DFT results

When an ordered monolayer of the thiol C11H25NS (R-SH → RS* + ½ H2, R = 11-aminoundecyl) on unmodified aluminum (111) (4.15 molecules per nm², 2 per cell) is calculated with r2SCAN+rVV10 on rev-vdW-DF2 geometries (remark: not checked against measurements), the work function of the uncoated surface is 4.15 eV.

When an ordered monolayer of the carboxylic acid C13H23F3O2 (R-COOH → RCOO* + ½ H2, R = 12,12,12-trifluorododecyl) on unmodified iridium (111) (3.93 molecules per nm², 1 per cell) is calculated with optB88-vdW on rev-vdW-DF2 geometries (remark: not checked against measurements; noisy by about 0.05 eV), the work function of the uncoated surface is 5.76 eV.

We ran optB88-vdW on rev-vdW-DF2 geometries on an ordered monolayer of the sulfonic acid C6H6O3S (R-SO3H → RSO3* + ½ H2, R = phenyl) on unmodified silver (111) (4.63 molecules per nm², 2 per cell) (remark: not checked against measurements; noisy by about 0.05 eV) and found that its work function of the uncoated surface is 4.79 eV.